DFT results

tetragonal Ag3CoSc4 (P4/mmm), +3.6% uniaxial strain along [001] by PBEsol+DMFT => largest long-lived d-shell local moment in the paramagnetic state 0.325 μB, largest equal-time local magnetic moment of any d shell 1.461 μB, quasiparticle mass enhancement factor m*/mb 1.152
orthorhombic Pd4Ti2HfSb4 (Ama2) by PBEsol+DMFT => largest long-lived d-shell local moment in the paramagnetic state 0.039 μB, largest equal-time local magnetic moment of any d shell 1.621 μB
trigonal Sn4NbS6Se4 (P3m1) by PBEsol+DMFT => largest long-lived d-shell local moment in the paramagnetic state 0.303 μB, largest equal-time local magnetic moment of any d shell 1.711 μB, quasiparticle mass enhancement factor m*/mb 1.218
MnFeZrGe2 (I-4m2) by PBEsol+DMFT => largest long-lived d-shell local moment in the paramagnetic state 2.574 μB, largest equal-time local magnetic moment of any d shell 2.952 μB
trigonal RhBaO6I (P312) by PBEsol+DMFT => largest long-lived d-shell local moment in the paramagnetic state 0.000 μB, largest equal-time local magnetic moment of any d shell 1.044 μB
V2Si (I4/mcm), on the lattice of Ta2Si by PBEsol+DMFT => largest long-lived d-shell local moment in the paramagnetic state 0.547 μB, largest equal-time local magnetic moment of any d shell 2.089 μB, quasiparticle mass enhancement factor m*/mb 1.580
MgNi2O3 (Immm) by PBEsol+DMFT => largest long-lived d-shell local moment in the paramagnetic state 1.885 μB, largest equal-time local magnetic moment of any d shell 1.913 μB
tetragonal CuRuW (I4mm), -2% biaxial strain in the (110) plane by PBEsol+DMFT => largest long-lived d-shell local moment in the paramagnetic state 0.226 μB, largest equal-time local magnetic moment of any d shell 1.508 μB, quasiparticle mass enhancement factor m*/mb 1.183
monoclinic VSn3N (C2/m) by PBEsol+DMFT => largest long-lived d-shell local moment in the paramagnetic state 0.287 μB, largest equal-time local magnetic moment of any d shell 1.808 μB, quasiparticle mass enhancement factor m*/mb 1.191
trigonal Mn2BaF6 (P-31m), on the lattice of PbMn2F6 by PBEsol+DMFT => largest long-lived d-shell local moment in the paramagnetic state 4.918 μB, largest equal-time local magnetic moment of any d shell 4.926 μB
Zr2IrRu3 (R-3m) by PBEsol+DMFT => largest long-lived d-shell local moment in the paramagnetic state 0.182 μB, largest equal-time local magnetic moment of any d shell 1.563 μB, quasiparticle mass enhancement factor m*/mb 1.164
rhombohedral Ru4Sc3Sb (R-3m) by PBEsol+DMFT => largest long-lived d-shell local moment in the paramagnetic state 0.074 μB, largest equal-time local magnetic moment of any d shell 1.426 μB, quasiparticle mass enhancement factor m*/mb 1.096
tetragonal Mn4TiSc (P4/mmm) by PBEsol+DMFT => largest long-lived d-shell local moment in the paramagnetic state 0.881 μB, largest equal-time local magnetic moment of any d shell 2.255 μB, quasiparticle mass enhancement factor m*/mb 1.663
trigonal Pt2Co4Fe2Mn (P3m1) by PBEsol+DMFT => largest long-lived d-shell local moment in the paramagnetic state 2.703 μB, largest equal-time local magnetic moment of any d shell 3.119 μB
orthorhombic PdAg2F3Br (Amm2) by PBEsol+DMFT => largest long-lived d-shell local moment in the paramagnetic state 0.051 μB, largest equal-time local magnetic moment of any d shell 0.810 μB
NiAgCu6 (Pmm2), -1% biaxial strain in the (010) plane by PBEsol+DMFT => largest long-lived d-shell local moment in the paramagnetic state 0.172 μB, largest equal-time local magnetic moment of any d shell 0.980 μB, quasiparticle mass enhancement factor m*/mb 1.302